DFT results

At the HSEsol level, dimagnesium tricarbide (Mg2C3) (space group C2/m) shows an optical absorption threshold at 10 per micron of 3.489 eV, a 589 nm reflectivity of 22.99 %, a refractive index at 589 nm of 2.842, an extinction coefficient k at 589 nm of 0.000, a refractive index at 193 nm of 1.359 and an extinction coefficient k at 193 nm of 1.430.
According to HSE, TiO2-II (space group Pbcn) has an optical absorption threshold at 10 per micron of 4.405 eV, a 589 nm reflectivity of 18.46 %, a refractive index at 589 nm of 2.506, an extinction coefficient k at 589 nm of 0.000, a refractive index at 193 nm of 1.994 and an extinction coefficient k at 193 nm of 1.925. Experimentally, TiO2 (anatase, I41/amd) has a refractive index of 2.5.
According to mBEEF, SrMgPF (space group P4/nmm) has an optical absorption threshold at 10 per micron of 3.803 eV, a 589 nm reflectivity of 17.56 %, a refractive index at 589 nm of 2.443, an extinction coefficient k at 589 nm of 0.000, a refractive index at 193 nm of 1.280 and an extinction coefficient k at 193 nm of 2.380.
At the DD-RSH-CAM level, Ba2CPNBr2 (space group Cm) shows an optical absorption threshold at 10 per micron of 4.723 eV, a 589 nm reflectivity of 9.888 %, a refractive index at 589 nm of 1.917, an extinction coefficient k at 589 nm of 0.000, a refractive index at 193 nm of 1.805 and an extinction coefficient k at 193 nm of 0.489.
At the PBE0 level, dialuminum tritelluride (Al2Te3) (space group I41md) shows an optical absorption threshold at 10 per micron of 4.082 eV, a 589 nm reflectivity of 18.19 %, a refractive index at 589 nm of 2.488, an extinction coefficient k at 589 nm of 0.000, a refractive index at 193 nm of 2.473 and an extinction coefficient k at 193 nm of 2.413.
According to N12-SX, RbAuC2 (space group P4/mmm) has an optical absorption threshold at 10 per micron of 3.007 eV, a 589 nm reflectivity of 12.94 %, a refractive index at 589 nm of 2.124, an extinction coefficient k at 589 nm of 0.000, a refractive index at 193 nm of 1.288 and an extinction coefficient k at 193 nm of 0.678.
According to HSE, Cu2ScAlO4 (space group R-3m) (2 + 2 superlattice) has an optical absorption threshold at 10 per micron of 3.648 eV, a 589 nm reflectivity of 14.59 %, a refractive index at 589 nm of 2.236, an extinction coefficient k at 589 nm of 0.000, a refractive index at 193 nm of 1.342 and an extinction coefficient k at 193 nm of 0.830.
According to r²SCAN+D3(BJ), HfTiZr2S2Se6 (space group Pm) (SL with (m, n) = (1, 1)) has an optical absorption threshold at 10 per micron of 1.515 eV, a 589 nm reflectivity of 40.68 %, a refractive index at 589 nm of 3.595, an extinction coefficient k at 589 nm of 1.768, a refractive index at 193 nm of 1.789 and an extinction coefficient k at 193 nm of 1.859.